compound, system, theory, remark, Bader charge of the reacting O atom at the transition state [e], Bader charge of the reacting Ru atom at the transition state [e], Bader charge of the reacting C atom at the transition state [e]
"methylated amorphous SiO2 (a model of SiOCH), with 2.8 Si-CH3 and 1.4 OH per nm²", "reaction Ru(tmm)(CO)3 → Ru(tmm)(CO)2* + CO (Ru(tmm)(CO)3 = tricarbonyl(trimethylenemethane)ruthenium) at a full inhibitor layer of HCOOH (bound by HCOOH + OH* → CHO2* + H2O; 1.4 per nm²), 1.45 nm² cell", r2SCAN+rVV10, an unconfirmed saddle; one patch of a glass that a learned potential made; the slab may have a lower form, -1.67, 0.87, 1.13